Computed values

* Mg2Ge2SbAs3 (No. 5): mBEEF (remark: doubtful: it includes the strain energy of another functional's geometry) mixing energy relative to MgGeAs2 and MgGeSb2 in the I-42d structure 13.27 meV per atom